Calculated properties

| Compound | Symmetry | Theory | Result |
|---|---|---|---|
| orthorhombic Sc8Ru2Sn | Imm2 | r²SCAN | average Bader volume of Sc 13.7 Å3; average Bader volume of Ru 41.8 Å3; average Bader volume of Sn 41.6 Å3 |
| orthorhombic Sr2Ca2Mg3 | Cmmm | r²SCAN | average Bader volume of Sr 25.2 Å3; average Bader volume of Ca 27.5 Å3; average Bader volume of Mg 50.9 Å3 |
| trigonal Pa2GeSbH2 | P-3m1 | r²SCAN | average Bader volume of Pa 20.8 Å3; average Bader volume of Ge 24.0 Å3; average Bader volume of Sb 30.2 Å3; average Bader volume of H 6.5 Å3 |
| orthorhombic MgRuAs | Pnma | r²SCAN | average Bader volume of Mg 5.9 Å3; average Bader volume of Ru 21.0 Å3; average Bader volume of As 21.4 Å3 |
| triclinic CaZnV2O6 | P-1 | r²SCAN+U | average Bader volume of Ca 11.9 Å3; average Bader volume of Zn 11.4 Å3; average Bader volume of V 8.2 Å3; average Bader volume of O 15.7 Å3 |
| KCeO2 | R-3m | r²SCAN+U | average Bader volume of K 19.8 Å3; average Bader volume of Ce 18.6 Å3; average Bader volume of O 16.9 Å3 |
| RhGeS | P21 | r²SCAN | average Bader volume of Ge 15.6 Å3; average Bader volume of Rh 16.0 Å3; average Bader volume of S 17.8 Å3 |
| hexagonal W2Fe3Co | P63/mmc | r²SCAN | average Bader volume of W 16.0 Å3; average Bader volume of Fe 10.9 Å3; average Bader volume of Co 11.4 Å3 |
| monoclinic Co2Ni2Ir | C2/m | r²SCAN | average Bader volume of Co 10.2 Å3; average Bader volume of Ni 10.4 Å3; average Bader volume of Ir 16.5 Å3 |
| monoclinic Ba4LaTi5O15 | C2/m | r²SCAN+U | average Bader volume of Ba 20.3 Å3; average Bader volume of La 17.9 Å3; average Bader volume of Ti 7.0 Å3; average Bader volume of O 12.2 Å3 |
| tetragonal CaMnCoP2 | I-4m2 | r²SCAN | average Bader volume of Ca 13.5 Å3; average Bader volume of Mn 11.1 Å3; average Bader volume of Co 12.4 Å3; average Bader volume of P 21.9 Å3 |
| CsAg2TiCl8 | P-1 | r²SCAN+rVV10 | average Bader volume of Cs 37.7 Å3; average Bader volume of Ag 19.3 Å3; average Bader volume of Ti 8.2 Å3; average Bader volume of Cl 29.4 Å3 |
| cubic K2LuIO6 | Fm-3m | r²SCAN | average Bader volume of K 16.4 Å3; average Bader volume of Lu 11.7 Å3; average Bader volume of I 8.1 Å3; average Bader volume of O 13.7 Å3 |
| Mg2Ag3Ga4 | C2/m | r²SCAN | average Bader volume of Mg 6.1 Å3; average Bader volume of Ag 21.3 Å3; average Bader volume of Ga 20.2 Å3 |
| orthorhombic HgSnSe | Cmcm | r²SCAN+rVV10 | average Bader volume of Hg 28.9 Å3; average Bader volume of Sn 23.1 Å3; average Bader volume of Se 29.7 Å3 |
| SrMgPdGa | R3m | r²SCAN | average Bader volume of Sr 22.7 Å3; average Bader volume of Mg 8.2 Å3; average Bader volume of Pd 36.1 Å3; average Bader volume of Ga 32.3 Å3 |
| monoclinic LiCuZrTe3 | C2/m | r²SCAN+rVV10 | average Bader volume of Li 4.2 Å3; average Bader volume of Cu 15.1 Å3; average Bader volume of Zr 15.1 Å3; average Bader volume of Te 40.6 Å3 |
| triclinic Ca13Nb3Si8O36 | P1 | r²SCAN | average Bader volume of Ca 12.0 Å3; average Bader volume of Nb 9.9 Å3; average Bader volume of Si 2.8 Å3; average Bader volume of O 15.8 Å3 |
| rhombohedral In2Ta2NbSe6 | R32 | r²SCAN | average Bader volume of In 31.0 Å3; average Bader volume of Ta 14.6 Å3; average Bader volume of Nb 14.4 Å3; average Bader volume of Se 26.9 Å3 |
| cubic Ba3Co4Ge4 | I-43m | r²SCAN | average Bader volume of Ba 25.4 Å3; average Bader volume of Co 14.8 Å3; average Bader volume of Ge 24.7 Å3 |
| tetragonal RbMg4Bi2As | P4/mmm | r²SCAN+rVV10 | average Bader volume of Rb 30.8 Å3; average Bader volume of Mg 7.9 Å3; average Bader volume of Bi 62.3 Å3; average Bader volume of As 48.9 Å3 |
| trigonal LiTlPtF6 | P-31c | r²SCAN | average Bader volume of Li 3.0 Å3; average Bader volume of Tl 31.7 Å3; average Bader volume of Pt 12.4 Å3; average Bader volume of F 15.3 Å3 |
| ZrSn2Br8 | C2/m | r²SCAN+rVV10 | average Bader volume of Zr 12.9 Å3; average Bader volume of Sn 24.0 Å3; average Bader volume of Br 36.8 Å3 |
| triclinic C26H36MnN2O14 | P-1 | r²SCAN+rVV10 | average Bader volume of N 15.3 Å3; average Bader volume of H 4.1 Å3; average Bader volume of Mn 10.1 Å3; average Bader volume of C 9.8 Å3; average Bader volume of O 17.1 Å3 |